Computed values

1. Ba2IrAu (R3m, #160), ε_biax = +2.4% in the (0001) plane: DFT-LDA (remark: doubtful: the average over energy may be far from the value at the Fermi level itself, and can even change the other way) electronic density of states near the Fermi level (within about 0.2 eV) 0.732 states/eV per atom
2. Ce3Ni2B2N3 (I4/mmm, #139), ε_biax = -1% in the (001) plane: r²SCAN electronic density of states near the Fermi level (within about 0.2 eV) 0.920 states/eV per atom, strain-induced change in total energy 2.681 meV per atom, mean in-plane stress (negative in compression) -3.740 GPa
3. Sc2MoS (R-3m, #166): GGA-PBEsol electronic density of states near the Fermi level (within about 0.2 eV) 1.221 states/eV per atom, mean Fermi velocity ⟨v_F⟩ 2.202 10⁵ m/s, spin polarization around the Fermi energy -7.16 %, largest atomic spin magnetic moment 0.355 Bohr magnetons
4. Ti2Cu3 (P4/nmm): GGA-PBEsol electronic density of states near the Fermi level (within about 0.2 eV) 0.477 states/eV per atom, spin polarization around the Fermi energy -5.51 %, largest atomic spin magnetic moment 0.245 Bohr magnetons
5. CaLaGa4 (F-43m, #216), keeping the CaLaAl4 lattice: r2SCAN+SOC electronic density of states near the Fermi level (within about 0.2 eV) 0.549 states/eV per atom
6. Ta2Mo4C3 (C2/m), -2.4% biaxial strain in the (001) plane: r²SCAN electronic density of states near the Fermi level (within about 0.2 eV) 0.391 states/eV per atom, strain-induced change in total energy 24.11 meV per atom, mean in-plane stress (negative in compression) -13.10 GPa
7. Ag3Sn (Fm-3m, #225): HSE electronic density of states near the Fermi level (within about 0.2 eV) 0.183 states/eV per atom, mean Fermi velocity ⟨v_F⟩ 14.75 10⁵ m/s
8. Hf4NiGaN2 (P-6m2, #187): optB88-vdW electronic density of states near the Fermi level (within about 0.2 eV) 0.623 states/eV per atom